Calculated properties

* gaseous SbCl2(OtBu): PBE0-D3(BJ) central-atom-to-ligand Sb-Cl distance 2.359 Å, central-atom-to-ligand Sb-O distance 1.913 Å, IAO charge on the central Sb 1.21 e, QTAIM atomic charge q(Sb) at the central atom 1.73 e
* gaseous SbCl2(OMe): PBE0-D3(BJ) central-atom-to-ligand Sb-Cl distance 2.351 Å, central-atom-to-ligand Sb-O distance 1.925 Å, IAO charge on the central Sb 1.22 e, QTAIM atomic charge q(Sb) at the central atom 1.72 e
* gaseous SbClBr2, name: dibromochloroantimony: ωB97X-D3(BJ) distance between Sb and Cl 2.322 Å, Sb–Br interatomic distance (central atom to ligand) 2.467 Å, angle subtended at Sb by two Br atoms 97 degrees, smallest bromine–antimony–chlorine angle 97 degrees, largest ∠Br–Sb–Cl 98 degrees
* gaseous SbCl2(OEt)⁺, doublet, cation of: dichloro(ethoxo)antimony: ωB97X-D3(BJ) (remark: the ion is at best metastable) Sb–Cl interatomic distance (central atom to ligand) 2.281 Å, distance between Sb and O 2.174 Å, angle subtended at Sb by two Cl atoms 98 degrees, smallest chlorine–antimony–oxygen angle 87 degrees, largest ∠Cl–Sb–O 93 degrees